{"formula": "USr2Tl3S6", "sg": "C2/m", "xc": "r2SCAN+rVV10", "calculated least direct gap [eV]": 1.44, "calculated band gap with spin-orbit coupling [eV]": 1.22}